- interstitial O in the subsurface of Co/Si-terminated CoSi$_{2}$(110), O coverage 4.9 atoms/nm² (4 per cell), most weakly bound atom at its most stable site 2.15–4.3 Å below the surface, the rest staying adsorbed: rev-vdW-DF2 lowest of three vibrational eigenfrequencies with only the O atom free to move 162 cm-1, wavenumber ν̃ of the second highest of three localised oxygen vibrations in a static lattice 470 cm-1, ν$_{max}$(O) (highest of 3 modes, fixed host) 737 cm-1